Calculated properties

formula & symmetry & theory & electronic DOS in a window of about ±0.2 eV centered on the Fermi energy [states/eV per atom] \\
\hline
W$_{2}$N & P6$_{3}$/mmc & BEEF-vdW & 0.642 \\